{"compound": "stannite-type Cu2HgSnSe4", "system": "lead-on-tin substitution, 1-in-5 replacement", "method": "DFT (LDA)", "calculated energy gap between occupied and unoccupied states [eV]": 0.000}
{"compound": "triclinic ordered InP0.625Sb0.375", "space_group": "P1", "system": "selenium-on-antimony substitution (site 1 of 3), 1-in-6 replacement", "method": "DFT-HSE06", "calculated energy gap between occupied and unoccupied states [eV]": 0.000}
{"compound": "tetragonal Zn2SiO4", "space_group": "I-42d", "system": "molybdenum-on-silicon substitution, 1-in-6 replacement", "method": "DD-r²SCANH", "calculated energy gap between occupied and unoccupied states [eV]": 3.195, "net μ_spin per cell [μB]": 2, "highest spin moment of any atom [μB]": 1.167}
{"compound": "alpha-quartz SiO2", "space_group": "P3221", "system": "Fe substituting for Si, 1 in 9", "method": "HISS", "calculated energy gap between occupied and unoccupied states [eV]": 2.806, "net μ_spin per cell [μB]": 4, "highest spin moment of any atom [μB]": 3.309}
{"compound": "orthorhombic Pb3CdSeTe3", "space_group": "Pmmm", "system": "zinc-on-cadmium substitution, 1-in-4 replacement", "method": "DFT-HSE06", "calculated energy gap between occupied and unoccupied states [eV]": 0.169}
{"compound": "orthorhombic In3GaAs2Sb2", "space_group": "Pmm2", "system": "tin-on-antimony substitution, 1-in-8 replacement", "method": "vdW-DF2", "calculated energy gap between occupied and unoccupied states [eV]": 0.000}
{"compound": "hexagonal WMo2Se2Te4", "space_group": "P-6m2", "system": "bismuth-on-tellurium substitution (site 2 of 2), 1-in-16 replacement", "method": "DFT (LDA)", "calculated energy gap between occupied and unoccupied states [eV]": 0.000}
{"compound": "monoclinic BaSiP2O8", "space_group": "C2/m", "system": "molybdenum-on-silicon substitution, 1-in-4 replacement", "method": "DFT-HSE06", "calculated energy gap between occupied and unoccupied states [eV]": 2.042, "net μ_spin per cell [μB]": 2, "highest spin moment of any atom [μB]": 1.210}
{"compound": "monoclinic GeSi8C", "space_group": "Cm", "system": "arsenic-on-germanium substitution, 1-in-4 replacement", "method": "r²SCAN+SOC", "calculated energy gap between occupied and unoccupied states [eV]": 0.000}
{"compound": "trigonal SbSe", "space_group": "P-3m1", "system": "sulfur-on-selenium substitution (site 3 of 3), 1-in-24 replacement", "method": "r²SCAN+rVV10", "calculated energy gap between occupied and unoccupied states [eV]": 0.000}
{"compound": "Cu2FeSnS4", "space_group": "I-42m", "system": "Zn substituting for Cu, 1 in 8", "method": "BEEF-vdW", "remark": "not the ground state", "calculated energy gap between occupied and unoccupied states [eV]": 0.000}
{"compound": "β-PbO2", "space_group": "P42/mnm", "system": "Mg substituting for Pb, 25% Mg", "method": "r²SCAN+rVV10", "remark": "doubtful: the cell isn't fully relaxed", "calculated energy gap between occupied and unoccupied states [eV]": 0.000}